| crystal | symmetry | case | theory | remark | result | experiment |
|---|---|---|---|---|---|---|
| Th2NiZnGe2 | Pmm2 | - | r²SCAN | the magnetic order is undecided | magnetic moment 0.06 μB per atom | - |
| V3B4(1 1 2) slab | Immm | - | r²SCAN | - | work function 4.72 eV | - |
| CaAs3 | P-1 | - | r2SCAN+rVV10 | - | density 4.80 g/cm³; energy above competing phases -31 meV/atom; cohesive energy 3.54 eV/atom; states at Fermi level 0.02 per eV per atom | density = 4.78 g/cm³ (CaP3 type, X-ray density, X-ray diffraction) |
| α-Co2Si(0 0 1) slab | - | - | r²SCAN | - | surface energy 2.21 J/m² | - |
| rock-salt CrN | Fm-3m | - | r²SCAN | - | formation energy -0.87 eV per atom | formation enthalpy = -29.8 kcal/mol (298 K) |
| TiV7 | R-3m | - | derived from PBEsol and from the RPA on formation and cohesion (on r2SCAN's orbitals) | - | excess of the RPA's formation energy over the functional's 0.011 eV per atom | - |
| Ge5Te6 | C2/m | no spin | r2SCAN+D4 | - | calculated band gap 0.00 eV | - |
| InGaAsP | R3m | - | the RPA on formation and cohesion (on r2SCAN's orbitals) | - | formation energy by the RPA -0.33 eV per atom; cohesive energy by the RPA 3.17 eV per atom | - |